Within r2SCAN+rVV10, a surface Ru atom (bonded to 6 Al and 4 Ru, and to C of the adsorbate; level with the adsorbate-free surface's top heavy atom) beside reacted hexafluorobutadiene (split into 3 × F (on Al and Ru) and C4F3 (on Al and Ru)) on bare RuAl(110) surface (coverage = 1.00/nm2) (remark: other products may be lower) is found to have a minimum bond distance r_min(Ru–Al) of 2.52 Å, a distance from Ru to its farthest bonded Al neighbor of 2.65 Å, a d_min(Ru–Ru) of 2.90 Å, a maximum bond distance r_max(Ru–Ru) of 2.99 Å and a distance from surface Ru to the bonded C atom of the adsorbate of 1.88 Å.